At the rev-vdW-DF2 level, Ti4Te5S3 (Cm) shows an electronic DOS in a window of about ±0.4 eV centered on the Fermi energy of 0.468 states/eV per atom.